{"formula": "MoRu2Al", "sg": "P4/mmm", "case": "(110) surface, 6.3 Å film", "xc": "vdW-DF3-opt1", "electronic DOS in a window of about ±0.2 eV centered on the Fermi energy [states/eV per atom]": 0.907}
{"formula": "RuO2", "sg": "Pa-3", "case": "P substituting for O, 1 in 32", "xc": "LDA", "electronic DOS in a window of about ±0.4 eV centered on the Fermi energy [states/eV per atom]": 0.601}
{"formula": "Fe₂CoB₂(101) surface", "sg": "P4/mbm", "case": "slab thickness = 3.8 Å", "xc": "PBEsol", "magnetization M [μ_B/atom]": 1.0}
{"formula": "Ba₄SnF₁₀(101) surface", "sg": "I4/m", "case": "slab thickness = 10.3 Å", "xc": "GAM", "calculated VBM–CBM gap [eV]": 4.2}
{"formula": "Li2SnS3", "sg": "C2/c", "case": "neutral Sn-on-S antisite (site 2 of 3), 24-atom cell", "xc": "r2SCAN", "average displacement of first-nearest-neighbor atoms away from the defect site [Å]": 0.283, "maximum host-atom displacement [Å]": 0.854}
{"formula": "Sc3ZnN", "sg": "R-3c", "case": "(10-10) surface, 5.3 Å film", "xc": "r2SCAN", "surface energy per unit area [J m⁻²]": 1.8}
{"formula": "InGa₅Al₂N₈", "sg": "P-42m", "case": "Sn(Ga) defect (site 1 of 2), site fraction 1/10", "xc": "rev-vdW-DF2", "calculated largest gap near EF [eV]": 1.499, "calculated E_gap (HOMO-LUMO) [eV]": 0.000}
{"formula": "ScTiNi₄Ga₂", "sg": "P-6m2", "case": "neutral V(Ni) defect (next to 3 Ga, 4 Ni, 3 Sc and 1 Ti), 32-atom supercell, referenced to the pure elements", "xc": "WC", "remark": "doubtful: it includes the strain energy of another functional's geometry", "ΔEf [eV]": 1.4}
{"formula": "Sc2N", "sg": "R-3m", "case": "neutral N vacancy (site 2 of 2), 24-atom cell", "xc": "HSE06", "electronic DOS in a window of about ±0.4 eV centered on the Fermi energy [states/eV per atom]": 0.663}
{"formula": "ZrTiS₂Se₂", "sg": "P2/m", "xc": "r²SCAN+rVV10", "remark": "doubtful: the gap is so narrow that the bands may be crossed or inverted", "calculated VBM–CBM gap [eV]": 0.0}
{"formula": "Ni₅AsTe₂", "sg": "I4/mmm", "case": "2D sheet, 1 ML", "xc": "r²SCAN+rVV10", "cleaving energy [J m⁻²]": 0.5}
{"formula": "Hf4S3Se3Te2", "sg": "Cm", "case": "P substituting for Se (site 2 of 3), 1 in 6", "xc": "OFR2", "electronic DOS in a window of about ±0.4 eV centered on the Fermi energy [states/eV per atom]": 0.171}
{"formula": "B3PAsSb", "sg": "Cm", "case": "(010) surface, 8.5 Å film", "xc": "MS1", "remark": "doubtful: it includes the strain energy of another functional's geometry", "surface energy per unit area [J m⁻²]": 1.4}
{"formula": "Ca2Cr3O8", "sg": "C2/m", "xc": "BEEF-vdW", "remark": "doubtful: it includes the strain energy of another functional's geometry", "formation energy from the elements [eV per atom]": -2.3}
{"formula": "Tl₂RuCl₂Br₄", "sg": "C2/m", "xc": "BLYP+SOC", "magnetization M [μ_B/atom]": 0.2}
{"formula": "Pd3Zn2Al2", "sg": "R-3m", "xc": "optB86b-vdW", "electronic DOS in a window of about ±0.2 eV centered on the Fermi energy [states/eV per atom]": 0.261}
{"formula": "AuSnSbTe3", "sg": "P21/m", "case": "(010) surface, 4.3 Å film", "xc": "mTASK", "E_vac − E_VBM [eV]": 4.8}
{"formula": "Y₂ScGa₆", "sg": "P-31m", "xc": "HSE06", "electronic DOS in a window of about ±0.4 eV centered on the Fermi energy [states/eV per atom]": 0.368}
{"formula": "InSb₃SeTe₅", "sg": "R3m", "case": "Hg(In) defect, site fraction 1/4", "xc": "rVV10", "electronic DOS in a window of about ±0.4 eV centered on the Fermi energy [states/eV per atom]": 0.333}
{"formula": "Sr2CaAg3", "sg": "P-3m1", "case": "(10-10) surface, 9.3 Å film", "xc": "r2SCAN", "⟨dNN⟩ [Å]": 3.088, "film thickness measured between the outermost atomic centers [Å]": 8.590, "minimum interatomic distance [Å]": 2.986}
{"formula": "CuAl2-type iron distannide", "case": "Nb(Fe) defect, 25% Nb-doped", "xc": "r²SCAN+rVV10", "remark": "not the ground state", "electronic DOS in a window of about ±0.4 eV centered on the Fermi energy [states/eV per atom]": 0.540, "spin polarisation near the Fermi level [%]": -4.73, "total spin moment per cell [μ_B]": 5.881, "maximum local spin moment [μ_B]": 2.565}
{"formula": "MoPd₅(010) surface", "sg": "Cmmm", "case": "slab thickness = 17.4 Å", "xc": "optB86b-vdW", "electronic DOS in a window of about ±0.2 eV centered on the Fermi energy [states/eV per atom]": 0.959}
{"formula": "Al₂Se₅", "sg": "C2/m", "case": "neutral V(Al) defect, 42-atom supercell", "xc": "optB88-vdW", "remark": "doubtful: the moment doesn't fit the electron count, so bands are partly filled on this k-mesh", "total spin moment per cell [μ_B]": 0.751, "maximum local spin moment [μ_B]": 0.074}
{"formula": "Ga₄P₃Sb(010) surface", "sg": "Cm", "case": "slab thickness = 7.9 Å", "xc": "HSE06", "E_vac − E_VBM [eV]": 5.5}